Computed values

monoclinic GdO2 (C2/m, monoclinic)
functional: r2SCAN
VB1–VB2 splitting in the spin channel of the VBM: 0.57 eV